Calculated properties

In the lab, WC (P-6m2) shows a formation enthalpy of -41 kJ/mol (298 K). DFT-r2SCAN predicts that δ-tungsten carbide (remark: doubtful: it includes the strain energy of another functional's geometry) has a ΔH_f of -0.24 eV atom⁻¹.